Within hybrid DFT (HSE06), Y substitutional at the S site of freestanding single-layer 2H-MoS2 (remark: such sites, shapes and spins missed their lab check) is found to have a net spin moment (charge -1) of 0.0 μB, a distance from the Y atom to its nearest neighbour, Mo (charge -1) of 2.89 Å and a Bader charge of the Y atom (charge -1) of 1.57 e.
Within hybrid DFT (HSE06), an N dangling bond (backed by two Si) with added F near the interface of nitrided SiO2 on Si(001) (at a depth of 2.0 Å in amorphous SiO2 from interface 2) (remark: one site in one model) is found to have a net spin moment (charge state 0) of 0.00 μB, a length of the F atom's shortest bond, to N (charge state 0) of 1.402 Å and an intrinsic atomic orbital (IAO) charge of the F atom (charge state 0) of -0.22 e.
Within hybrid DFT (HSE06), a Ga DB backed by three N atoms near the GaN(0001)/Al2SiO5 interface (0.8 Å into the GaN from its (0001) gallium-face interface with Al2SiO5 (interface 1)) (remark: one site in one model) is found to have a net spin moment (charge state +1) of 0.00 μB, a length of the Ga atom's shortest bond, to N (charge state +1) of 1.87 Å and an intrinsic atomic orbital (IAO) charge of the Ga atom (charge state +1) of 0.95 e.
an N vacancy near the SiO2/Si3N4 interface (3.1 Å from interface 1 in a-Si3N4, coordinated by 3 Si) was studied in hybrid DFT (HSE06) (remark: one site in one model), where its net spin moment (charge state -3) equals 0.00 μB and its shortest distance across the vacancy, Si-Si (charge state -3) equals 3.05 Å.